{"formula": "amorphous 60Ta2O5·40TiO2", "xc": "r2SCAN+rVV10", "remark": "a learned potential made the glass", "minimum thermal conductivity κ_min at 300 K from the Cahill model [W/(m·K)]": 0.82, "high-temperature limit of the Cahill-Pohl minimum thermal conductivity [W/(m·K)]": 0.89, "longitudinal sound velocity [km/s]": 4.35, "transverse sound speed cT [km/s]": 2.34}
{"formula": "amorphous Si46Te54", "xc": "r2SCAN+rVV10", "remark": "a learned potential made the glass; its conductivities tend to be high", "minimum thermal conductivity κ_min at 300 K from the Cahill model [W/(m·K)]": 0.32, "high-temperature limit of the Cahill-Pohl minimum thermal conductivity [W/(m·K)]": 0.33, "longitudinal sound velocity [km/s]": 2.80, "transverse sound speed cT [km/s]": 1.58}
{"formula": "amorphous 35.4In2O3·18.5Ga2O3·30.8ZnO·15.4SnO2", "xc": "r2SCAN+rVV10", "remark": "a learned potential made the glass", "minimum thermal conductivity κ_min at 300 K from the Cahill model [W/(m·K)]": 0.92, "high-temperature limit of the Cahill-Pohl minimum thermal conductivity [W/(m·K)]": 1.0, "longitudinal sound velocity [km/s]": 5.01, "transverse sound speed cT [km/s]": 2.53}
{"formula": "amorphous Sn69Ga31 oxide", "xc": "r2SCAN+rVV10", "remark": "a learned potential made the glass", "minimum thermal conductivity κ_min at 300 K from the Cahill model [W/(m·K)]": 1.0, "high-temperature limit of the Cahill-Pohl minimum thermal conductivity [W/(m·K)]": 1.2, "longitudinal sound velocity [km/s]": 5.45, "transverse sound speed cT [km/s]": 2.82}
{"formula": "amorphous Al25Hf12.5O62.5", "xc": "r2SCAN+rVV10", "remark": "a learned potential made the glass", "minimum thermal conductivity κ_min at 300 K from the Cahill model [W/(m·K)]": 1.2, "high-temperature limit of the Cahill-Pohl minimum thermal conductivity [W/(m·K)]": 1.4, "longitudinal sound velocity [km/s]": 5.96, "transverse sound speed cT [km/s]": 3.20}
{"formula": "amorphous As40Ge10Te50", "xc": "r2SCAN+rVV10", "remark": "a learned potential made the glass; its conductivities tend to be high", "minimum thermal conductivity κ_min at 300 K from the Cahill model [W/(m·K)]": 0.26, "high-temperature limit of the Cahill-Pohl minimum thermal conductivity [W/(m·K)]": 0.26, "longitudinal sound velocity [km/s]": 2.29, "transverse sound speed cT [km/s]": 1.22}
{"formula": "amorphous Ga28Ge28Se44", "xc": "r2SCAN+rVV10", "remark": "a learned potential made the glass; its conductivities tend to be high", "minimum thermal conductivity κ_min at 300 K from the Cahill model [W/(m·K)]": 0.45, "high-temperature limit of the Cahill-Pohl minimum thermal conductivity [W/(m·K)]": 0.46, "longitudinal sound velocity [km/s]": 3.37, "transverse sound speed cT [km/s]": 1.93}
{"formula": "amorphous Ge31Sb30Se34S5", "xc": "r2SCAN+rVV10", "remark": "a learned potential made the glass; its conductivities tend to be high", "minimum thermal conductivity κ_min at 300 K from the Cahill model [W/(m·K)]": 0.33, "high-temperature limit of the Cahill-Pohl minimum thermal conductivity [W/(m·K)]": 0.34, "longitudinal sound velocity [km/s]": 2.69, "transverse sound speed cT [km/s]": 1.48}
{"formula": "amorphous Sb29Te71", "xc": "r2SCAN+rVV10", "remark": "a learned potential made the glass; its conductivities tend to be high", "minimum thermal conductivity κ_min at 300 K from the Cahill model [W/(m·K)]": 0.23, "high-temperature limit of the Cahill-Pohl minimum thermal conductivity [W/(m·K)]": 0.23, "longitudinal sound velocity [km/s]": 2.21, "transverse sound speed cT [km/s]": 1.17}
{"formula": "amorphous 41.8Ta2O5·58.2HfO2", "xc": "r2SCAN+rVV10", "remark": "a learned potential made the glass", "minimum thermal conductivity κ_min at 300 K from the Cahill model [W/(m·K)]": 0.81, "high-temperature limit of the Cahill-Pohl minimum thermal conductivity [W/(m·K)]": 0.88, "longitudinal sound velocity [km/s]": 4.27, "transverse sound speed cT [km/s]": 2.32}
{"formula": "amorphous 65.6SnO2·26.9GeO2·7.5In2O3", "xc": "r2SCAN+rVV10", "remark": "a learned potential made the glass", "minimum thermal conductivity κ_min at 300 K from the Cahill model [W/(m·K)]": 0.96, "high-temperature limit of the Cahill-Pohl minimum thermal conductivity [W/(m·K)]": 1.1, "longitudinal sound velocity [km/s]": 5.14, "transverse sound speed cT [km/s]": 2.67}
{"formula": "amorphous Ge49Te32Se19", "xc": "r2SCAN+rVV10", "remark": "a learned potential made the glass; its conductivities tend to be high", "minimum thermal conductivity κ_min at 300 K from the Cahill model [W/(m·K)]": 0.33, "high-temperature limit of the Cahill-Pohl minimum thermal conductivity [W/(m·K)]": 0.33, "longitudinal sound velocity [km/s]": 2.65, "transverse sound speed cT [km/s]": 1.47}
{"formula": "amorphous Ge33Te47Se20", "xc": "r2SCAN+rVV10", "remark": "a learned potential made the glass; its conductivities tend to be high", "minimum thermal conductivity κ_min at 300 K from the Cahill model [W/(m·K)]": 0.26, "high-temperature limit of the Cahill-Pohl minimum thermal conductivity [W/(m·K)]": 0.26, "longitudinal sound velocity [km/s]": 2.27, "transverse sound speed cT [km/s]": 1.25}
{"formula": "amorphous 76.5ZnO·23.5Al2O3", "xc": "r2SCAN+rVV10", "remark": "a learned potential made the glass", "minimum thermal conductivity κ_min at 300 K from the Cahill model [W/(m·K)]": 1.1, "high-temperature limit of the Cahill-Pohl minimum thermal conductivity [W/(m·K)]": 1.2, "longitudinal sound velocity [km/s]": 5.70, "transverse sound speed cT [km/s]": 2.89}
{"formula": "amorphous Al0.74Si0.18Ba0.08O0.874N0.45", "xc": "r2SCAN+rVV10", "remark": "a learned potential made the glass", "minimum thermal conductivity κ_min at 300 K from the Cahill model [W/(m·K)]": 1.3, "high-temperature limit of the Cahill-Pohl minimum thermal conductivity [W/(m·K)]": 1.6, "longitudinal sound velocity [km/s]": 7.39, "transverse sound speed cT [km/s]": 4.10}
{"formula": "amorphous C66.7H33.3 (1.8 g/cc)", "xc": "r2SCAN+rVV10", "remark": "a learned potential made the glass", "minimum thermal conductivity κ_min at 300 K from the Cahill model [W/(m·K)]": 1.8, "high-temperature limit of the Cahill-Pohl minimum thermal conductivity [W/(m·K)]": 2.8, "longitudinal sound velocity [km/s]": 9.25, "transverse sound speed cT [km/s]": 5.29}
{"formula": "amorphous Si62B30C8 (2.505 g/cc)", "xc": "r2SCAN+rVV10", "remark": "a learned potential made the glass", "minimum thermal conductivity κ_min at 300 K from the Cahill model [W/(m·K)]": 1.3, "high-temperature limit of the Cahill-Pohl minimum thermal conductivity [W/(m·K)]": 1.8, "longitudinal sound velocity [km/s]": 8.64, "transverse sound speed cT [km/s]": 5.05}
{"formula": "amorphous Si65N35 (2.564 g/cc)", "xc": "r2SCAN+rVV10", "remark": "a learned potential made the glass", "minimum thermal conductivity κ_min at 300 K from the Cahill model [W/(m·K)]": 1.3, "high-temperature limit of the Cahill-Pohl minimum thermal conductivity [W/(m·K)]": 1.7, "longitudinal sound velocity [km/s]": 8.64, "transverse sound speed cT [km/s]": 5.08}
{"formula": "amorphous Si43C9N27H21 (2.401 g/cc)", "xc": "r2SCAN+rVV10", "remark": "a learned potential made the glass", "minimum thermal conductivity κ_min at 300 K from the Cahill model [W/(m·K)]": 1.4, "high-temperature limit of the Cahill-Pohl minimum thermal conductivity [W/(m·K)]": 1.9, "longitudinal sound velocity [km/s]": 8.21, "transverse sound speed cT [km/s]": 4.88}
{"formula": "amorphous 62.8HfO2·30.9SiO2·6.4Y2O3", "xc": "r2SCAN+rVV10", "remark": "a learned potential made the glass", "minimum thermal conductivity κ_min at 300 K from the Cahill model [W/(m·K)]": 0.91, "high-temperature limit of the Cahill-Pohl minimum thermal conductivity [W/(m·K)]": 1.0, "longitudinal sound velocity [km/s]": 4.71, "transverse sound speed cT [km/s]": 2.58}
{"formula": "amorphous Ge39S61", "xc": "r2SCAN+rVV10", "remark": "a learned potential made the glass; its conductivities tend to be high", "minimum thermal conductivity κ_min at 300 K from the Cahill model [W/(m·K)]": 0.41, "high-temperature limit of the Cahill-Pohl minimum thermal conductivity [W/(m·K)]": 0.42, "longitudinal sound velocity [km/s]": 3.12, "transverse sound speed cT [km/s]": 1.77}
{"formula": "amorphous 55.1Al2O3·31.8Li2O·13.1SiO2", "xc": "r2SCAN+rVV10", "remark": "a learned potential made the glass", "minimum thermal conductivity κ_min at 300 K from the Cahill model [W/(m·K)]": 1.3, "high-temperature limit of the Cahill-Pohl minimum thermal conductivity [W/(m·K)]": 1.7, "longitudinal sound velocity [km/s]": 7.21, "transverse sound speed cT [km/s]": 4.09}
{"formula": "amorphous 65.4ZnO·15.1Ga2O3·10.7Al2O3·8.8ZrO2", "xc": "r2SCAN+rVV10", "remark": "a learned potential made the glass", "minimum thermal conductivity κ_min at 300 K from the Cahill model [W/(m·K)]": 1.0, "high-temperature limit of the Cahill-Pohl minimum thermal conductivity [W/(m·K)]": 1.2, "longitudinal sound velocity [km/s]": 5.48, "transverse sound speed cT [km/s]": 2.76}
{"formula": "amorphous In8Ge9As10Te73", "xc": "r2SCAN+rVV10", "remark": "a learned potential made the glass; its conductivities tend to be high", "minimum thermal conductivity κ_min at 300 K from the Cahill model [W/(m·K)]": 0.23, "high-temperature limit of the Cahill-Pohl minimum thermal conductivity [W/(m·K)]": 0.23, "longitudinal sound velocity [km/s]": 2.16, "transverse sound speed cT [km/s]": 1.14}
{"formula": "amorphous 74SnO2·26ZnO", "xc": "r2SCAN+rVV10", "remark": "a learned potential made the glass", "minimum thermal conductivity κ_min at 300 K from the Cahill model [W/(m·K)]": 0.98, "high-temperature limit of the Cahill-Pohl minimum thermal conductivity [W/(m·K)]": 1.1, "longitudinal sound velocity [km/s]": 5.36, "transverse sound speed cT [km/s]": 2.73}
{"formula": "amorphous C79H21 (2.171 g/cc)", "xc": "r2SCAN+rVV10", "remark": "a learned potential made the glass", "minimum thermal conductivity κ_min at 300 K from the Cahill model [W/(m·K)]": 1.9, "high-temperature limit of the Cahill-Pohl minimum thermal conductivity [W/(m·K)]": 3.7, "longitudinal sound velocity [km/s]": 11.6, "transverse sound speed cT [km/s]": 6.78}
{"formula": "amorphous Al0.5Si0.24Zr0.14Hf0.12O1.524N0.151", "xc": "r2SCAN+rVV10", "remark": "a learned potential made the glass", "minimum thermal conductivity κ_min at 300 K from the Cahill model [W/(m·K)]": 1.1, "high-temperature limit of the Cahill-Pohl minimum thermal conductivity [W/(m·K)]": 1.4, "longitudinal sound velocity [km/s]": 6.20, "transverse sound speed cT [km/s]": 3.36}
{"formula": "amorphous Si63Ca37 oxynitride with 52% N", "xc": "r2SCAN+rVV10", "remark": "a learned potential made the glass", "minimum thermal conductivity κ_min at 300 K from the Cahill model [W/(m·K)]": 1.3, "high-temperature limit of the Cahill-Pohl minimum thermal conductivity [W/(m·K)]": 1.6, "longitudinal sound velocity [km/s]": 7.44, "transverse sound speed cT [km/s]": 4.06}
{"formula": "amorphous 52SnO2·35ZnO·13WO3", "xc": "r2SCAN+rVV10", "remark": "a learned potential made the glass", "minimum thermal conductivity κ_min at 300 K from the Cahill model [W/(m·K)]": 0.91, "high-temperature limit of the Cahill-Pohl minimum thermal conductivity [W/(m·K)]": 1.0, "longitudinal sound velocity [km/s]": 4.76, "transverse sound speed cT [km/s]": 2.47}
{"formula": "amorphous 30.1Ga2O3·49.6SnO2·20.3In2O3", "xc": "r2SCAN+rVV10", "remark": "a learned potential made the glass", "minimum thermal conductivity κ_min at 300 K from the Cahill model [W/(m·K)]": 0.99, "high-temperature limit of the Cahill-Pohl minimum thermal conductivity [W/(m·K)]": 1.1, "longitudinal sound velocity [km/s]": 5.36, "transverse sound speed cT [km/s]": 2.77}
{"formula": "amorphous 41.4HfO2·18.3Al2O3·30.8SiO2·9.5ZrO2", "xc": "r2SCAN+rVV10", "remark": "a learned potential made the glass", "minimum thermal conductivity κ_min at 300 K from the Cahill model [W/(m·K)]": 1.0, "high-temperature limit of the Cahill-Pohl minimum thermal conductivity [W/(m·K)]": 1.2, "longitudinal sound velocity [km/s]": 5.31, "transverse sound speed cT [km/s]": 2.92}
{"formula": "amorphous In78Ga17Sn5 oxide", "xc": "r2SCAN+rVV10", "remark": "a learned potential made the glass", "minimum thermal conductivity κ_min at 300 K from the Cahill model [W/(m·K)]": 0.90, "high-temperature limit of the Cahill-Pohl minimum thermal conductivity [W/(m·K)]": 1.0, "longitudinal sound velocity [km/s]": 5.00, "transverse sound speed cT [km/s]": 2.47}